Computed values

Ta(NtBu)(NEt2)3 adsorbed on hydroxylated monoclinic HfO2(-111), with 2.3 terminal OH and 2.3 bridging OH per nm², coverage 0.57 per nm², intact
functional: r²SCAN+rVV10
remark: not checked against measurements; at best metastable, as a reacted form is lower in r2SCAN+rVV10
adsorption energy (negative if bound): -1.57 eV

N2 precursor or reactant on an unpassivated α-Al2O3(0001) surface, coverage 0.73 per nm², intact
functional: rev-vdW-DF2//r²SCAN+rVV10
adsorption energy (negative if bound): -0.42 eV

trisilylamine adsorbed on bare Mo(110), coverage 0.89 per nm², intact
functional: rev-vdW-DF2
remark: the same calculation in r2SCAN+rVV10 missed its lab check; partly dissociated, with a bond stretched by over 18%; at best metastable, as a reacted form is lower in r2SCAN+rVV10
adsorption energy (negative if bound): -5.41 eV

HCl on the clean Ti-terminated TiN(111) surface, coverage 1.08 per nm², intact
functional: rev-vdW-DF2
remark: the same calculation in r2SCAN+rVV10 missed its lab check; at best metastable, as a reacted form is lower in r2SCAN+rVV10
adsorption energy (negative if bound): -0.37 eV

adsorbed CH3CHNC(CH3)NC(CH2)CH3 on the Ni-terminated (100) surface of δ-Ni2Si (axis convention b < a < c)
functional: optB88-vdW//rev-vdW-DF2
remark: the same calculation in rev-vdW-DF2 missed its lab check
adsorption energy E_ads (negative = bound): -3.08 eV
E_form (ref. CH4(g), NH3(g), H2(g)): 5.56 eV

HCHO* on Al/Rh-terminated RhAl(110)
functional: rev-vdW-DF2
remark: this method missed its lab check
adsorption energy E_ads (negative = bound): -1.23 eV
E_form (ref. CH4(g), H2O(g), H2(g)): 1.10 eV

H2 adsorbed on the O-precovered (8.5 nm⁻²), Al/Ni-terminated NiAl(110) surface, 0.94 nm² cell
functional: optB88-vdW//rev-vdW-DF2
remark: the same calculation in rev-vdW-DF2 missed its lab check on clean surfaces
adsorption energy E_ads (negative = bound): -0.10 eV
ΔΔE_ads vs. clean surface (positive = weaker binding): -0.04 eV

SiH3CH3 adsorbate on a tetragonal MoSi2(112) slab with Si termination and a pre-existing F adlayer of 14.5 atoms nm⁻², 1.24 nm² cell
functional: rev-vdW-DF2
remark: this method missed its lab check on clean surfaces; the surface itself rearranges; the layer has a lower arrangement that the search missed; may include a further rebuilding of the surface
adsorption energy E_ads (negative = bound): -0.26 eV
ΔΔE_ads vs. clean surface (positive = weaker binding): 0.05 eV

EtOH adsorbed on hydroxylated monoclinic ZrO2(-111), with 4.5 bridging OH per nm², coverage 0.75 per nm², intact
functional: RPA@PBEsol//r²SCAN+rVV10
remark: not checked against measurements; a bond of the surface opens
adsorption energy (negative if bound): -1.18 eV

NH2 adsorbed on bare Si(100), with buckled dimers (p(2×2)), coverage 0.85 per nm², intact
functional: RPBE-D3//r²SCAN+rVV10
remark: the same calculation in r2SCAN+rVV10 missed its lab check
adsorption energy (negative if bound): -3.36 eV

Si(OEt)4 adsorbed on bare rutile TiO2(110), coverage 0.87 per nm², intact
functional: rev-vdW-DF2//r²SCAN+rVV10
remark: not checked against measurements; depends on the slab's thickness; at best metastable, as a reacted form is lower in r2SCAN+rVV10
adsorption energy (negative if bound): -1.80 eV

SiMe3(NEt2) adsorbed on bare β-Mo2N(001), coverage 0.69 per nm², intact
functional: vdW-DF2
remark: the same calculation in r2SCAN+rVV10 missed its lab check; the surface is metastable, as it has a lower form
adsorption energy (negative if bound): -0.67 eV